Calculated properties

formula  symmetry  case  functional  surface energy γ [J m⁻²]
monoclinic BiIn2GaS6 (bismuth indium gallium sulfide)  #11  (010) face, 5.7 Å slab  PET-OMat-S (machine-learned potential)  0.39
trigonal Al4 N3 P1(11-20)  #156  4.9 Å slab  DFT (PBEsol)  1.34